Calculated properties

Within PBEsol, tetragonal SrPbRu₂O₆ (space group I4̄2m) (+1% (110) biaxial strain) is found to have a DOS within ~0.2 eV of E_F of 0.547 states/eV per atom, a degree of spin polarisation around E_F of -24.91 %, a maximum local spin moment of 0.829 μ_B, an energy relative to the unstrained structure of 2.275 meV/atom and a mean in-plane normal stress in the tension-positive convention of 3.230 GPa.